Simulation summary

Formula	Symmetry	Functional	Mean atomic volume [Å3/atom]
B2NAs	R3m	DFT-PBE	9.9